According to r²SCAN on HSE06 geometries, Ta at the Hf position complexed with N at the O position in monoclinic hafnium dioxide (charge -1, spin 1/2, on the O site with 4 Hf at a mean 2.20 Å, about C1 symmetry, nucleus: O with 2 Hf at 2.03 to 2.12 Å and 1 Ta at 2.09 Å, 2.09 Å from the atom with the most spin) (remark: the sign means little, as η is near 1) has a quadrupole coupling eQVzz/h of ¹⁷O of -1.27 MHz.

According to rev-vdW-DF2, Rh(C2H4)2(acetylacetonate) adsorbed on the Rh(111) surface pre-covered by 15.9 Zn atoms per nm² (1.57 nm² cell, acac: acetylacetonate) has a net Bader charge on the adsorbate of -0.08 e, a work function change on adsorption of -0.44 eV and a highest harmonic wavenumber of the adsorbate of 3110 cm-1.

According to ωB97M-V/SMD//B3LYP-D4, the third intermediate in the aqueous cleavage of the Si-Si bond of Si(SiH3)F2-SiH3 (a cluster model of silicon) by F⁻ (6 further explicit waters, etchant at 1 mol/L, associative path; at this point: with the bond broken and a new group on the center) has an intrinsic atomic orbital charge on the central Si of 1.65 e, an intrinsic atomic orbital charge on the leaving Si of -0.26 e and a Si-O Wiberg bond order (new bond) of 0.68.

At the r2SCAN level, cubic elemental ruthenium [#225] (constant hydrostatic P = 8 GPa, tension ∥ [100], other σij relaxed, σ and ε referenced to the state under P alone) (remark: past the first instability in r2SCAN) shows a lowest phonon frequency (over a small supercell's wavevectors without the translations, negative if imaginary, at 10% tensile strain) of -2.12 THz, a lowest phonon frequency (over a small supercell's wavevectors without the translations, negative if imaginary, at 12.5% tensile strain) of -2.97 THz and a lowest phonon frequency (over a small supercell's wavevectors without the translations, negative if imaginary, at 20% tensile strain) of -4.26 THz.

According to r2SCAN, Al diffusion along the coincidence interface of Ru(0001) with O-terminated α-quartz SiO2(0001) (commensurate 13:4 interface supercell, rotated 13.9°, SiO2 strained -0.9%/-0.9%) (remark: this method missed its lab check; an idealized interface) has an energy of the substitutional Al above the most stable state of Al there of 1.44 eV and an energy of the Al interstitial or interstitialcy above the most stable state of Al there of 0.00 eV.

According to LAK on r²SCAN geometries, a Zn atom (bonded to 4 O; 2.47 Å from the defect) at interstitial H (charge -1; as a hydroxyl; nearest metals Zn at 2.5 Å, Zn at 2.6 Å, Zn at 2.6 Å, In at 2.7 Å and In at 2.8 Å) in amorphous oxide of In and Zn in the atomic ratio 2:1 (remark: such values missed their lab check; a learned potential made the glass; it may ionize in a larger cell; metals trap two of the electrons, and in HSE06 such forms are almost never as stable as charge +1) has a quadrupole coupling C_Q of ⁶⁷Zn of 38.6 MHz.

At the RPBE//r²SCAN+rVV10 level, the reaction PH2C(CH3)3(g) → PH2* + C(CH3)3* (dissociative adsorption; PH2 goes to the Ge rest atom and C(CH3)3 to the Ge adatom) at an adatom and the nearest rest atom (bare Ge and bare Ge) on clean Ge(111)-(2×2) with adatoms (1.66 nm² slab cell) (remark: not checked against measurements; other bonds change too) shows a reaction energy (from the separated reactants to the product) of -0.12 eV.

According to DD-PBE0 on HSE06 geometries, Be on Ga's site next to a vacancy of Ga in wurtzite GaN [P63mc] (charge -2, spin 1, about C1 symmetry, nucleus: Ga with 4 N at 1.92 to 1.96 Å, 5.23 Å from the atom with the most spin) has a quadrupole coupling eQVzz/h of ⁶⁹Ga of 12.6 MHz and a net spin on the atom (in its Voronoi cell) of -0.004 electrons.

At the HSE06 level, O vacancy close to the Si(111)/SiO2 interface (2.4 Å from interface 1 on the amorphous SiO2 side, bonded to 2 Si atoms, EF at the valence-band top of Si, relative to molecular O2) (remark: one site in one model; the carrier is trapped on other atoms nearby; its rebonding leaves an atom further out short of a bond; not checked against measurements) shows a formation energy (charge +1) of 6.06 eV.

At the r²SCAN+rVV10 level, isolated Mo_ad on Pt(111) with a 1/4 ML Cl adlayer (remark: not checked against measurements; it has partly or wholly broken a bond of the surface; the program warned about an electronic state; the slab's magnetism may be an artefact; the clean slab's structure differs between functionals; the added element's arrangement is assumed) shows a hopping diffusion barrier in the easiest direction of 0.431 eV.

At the LDA level, ZrO2 in the polar orthorhombic Pca2_1 phase ((011) film, ε_biax = -3%, homogeneous ferroelectric switching with a tetragonal intermediate structure) (remark: not checked against measurements) shows a switching barrier of 24.2 meV per formula unit and a spontaneous polarization (half the charge switched along c) of 60.8 μC/cm².

At the r²SCAN+rVV10 + harmonic transition-state theory on rescaled rev-vdW-DF2 geometries and vibrations level, S out-diffusion at the Pd(111) surface (sulfur at 1.7 atoms/nm², resurfacing from the most favorable site at most 2.15 Å deep to the most favorable surface site) (remark: not checked against measurements; a host atom moved far off its site) shows a log10 of the rate constant in s⁻¹ (200 °C) of 8.3, a log10 of the rate constant in s⁻¹ (300 °C) of 9.1 and a log10 of the rate constant in s⁻¹ (400 °C) of 9.6.